First-principles data

SnPtTe4 (P2/m), neutral Te-on-Pt antisite, 24-atom cell; rev-vdW-DF2; N(E) within ~0.4 eV of EF 0.456 states/eV per atom
hexagonal molybdenum phosphide (MoP) (#194); DFT-PBEsol; N(E) within ~0.4 eV of EF 0.414 states/eV per atom
trigonal NbReSi (#157), neutral Si vacancy (6-fold site), simulation box of 27 atoms; DFT-PBEsol; N(E) within ~0.4 eV of EF 0.398 states/eV per atom
B2 ruthenium monosilicide; rSCAN; N(E) within ~0.4 eV of EF 0.128 states/eV per atom
tetragonal YInN2 (#123), Mg on the In site, sublattice concentration 1/8; DFT-PBE; N(E) within ~0.4 eV of EF 0.193 states/eV per atom
tetragonal PtPd2 (#139); DFT-PBE (remark: doubtful); N(E) within ~0.4 eV of EF 1.586 states/eV per atom
trigonal SnGeSi (#156), Ga on the Sn site (next to 3 Ge and 1 Si), 12.5% Ga doping; DFT (LDA); N(E) within ~0.4 eV of EF 0.113 states/eV per atom
orthorhombic PbRu3O8 (#65), neutral O vacancy (next to 1 O, 1 Pb and 2 Ru), simulation box of 24 atoms; optB86b-vdW; N(E) within ~0.4 eV of EF 0.679 states/eV per atom
A15 trivanadium silicide (#223); DFT (LDA); N(E) within ~0.4 eV of EF 1.288 states/eV per atom
orthorhombic Ta5NbC3N3 (#38); DFT-PBEsol; N(E) within ~0.4 eV of EF 0.342 states/eV per atom
orthorhombic WGeSi (#38), neutral Si on the Ge site (next to 2 Ge, 3 Si and 5 W), simulation box of 24 atoms; DFT-PBE; N(E) within ~0.4 eV of EF 0.201 states/eV per atom
rhombohedral Ni2AgSn (#166), Cu on the Ag site, 25% Cu-doped, under +1.6% (111) epitaxial strain; rev-vdW-DF2; N(E) within ~0.4 eV of EF 0.626 states/eV per atom